- copper selenophosphate (I-42m, No. 121), P-site Mo (Mo_P), 1 in 5: r2SCAN calculated gap between filled and empty levels 0.183 eV
- Ga7P4As3 (Cm, No. 8), As-site Ge (Ge_As) (site 2 of 3), 1 in 9: HSE06 calculated gap between filled and empty levels 0.000 eV
- Ga4CaO7 (C2/c, No. 15), Ga-site Rh (Rh_Ga) (site 2 of 2), 1 in 8: HISS calculated gap between filled and empty levels 3.455 eV
- HgCd2SeTe2 (C2, No. 5), Te-site Sb (Sb_Te), 1 in 8: PBEsol+D3(BJ) calculated gap between filled and empty levels 0.000 eV
- Pb4Sn2S3Se3 (P1), Tl substituting for Pb (site 4 of 4), 1 in 8: mBEEF calculated gap between filled and empty levels 0.000 eV
- VCaO2 (C2/m, No. 12), vanadium-site Ti (Ti_V), 1 in 8: LDA (remark: doubtful: the moment doesn't fit the electron count, so bands are partly filled on this k-mesh) calculated gap between filled and empty levels 0.000 eV
- Cr3InMg2S8 (R-3m, No. 166), Mg-site Ag (Ag_Mg), 1 in 4: PBEsol (remark: not the ground state) calculated gap between filled and empty levels 0.000 eV
- ordered In0.75Ga0.25As0.875Sb0.125 (Cm, No. 8), neutral As antisite on the Ga site (As_Ga) (site 2 of 2), 48-atom cell: HSE06 calculated gap between filled and empty levels 0.000 eV
- PtCuPS2 (Cmc21), Au substituting for Pt, 1 in 6: r2SCAN calculated gap between filled and empty levels 0.000 eV
- PtZnLa2O6 (C2/m, No. 12), Zn-site Ga (Ga_Zn), 1 in 4: HSE06 calculated gap between filled and empty levels 0.034 eV
- ordered CuGaS1.5Te0.5 (C2, No. 5), S-site As (As_S) (site 1 of 2), 1 in 12: HSE06 calculated gap between filled and empty levels 0.000 eV, largest spin moment on one atom 0.221 μB
- hexagonal tungsten silicide, Si-site S (S_Si), 5.56% S: BEEF-vdW calculated gap between filled and empty levels 0.000 eV